Computed values

r2SCAN+rVV10 gives Cl_i in trigonal HgBiAs (No. 156) a ΔV on adding one Cl atom of 76.5 Å^3 and a M_tot(host cell + one Cl atom) − M_tot(host cell) of 0.00 μ_B.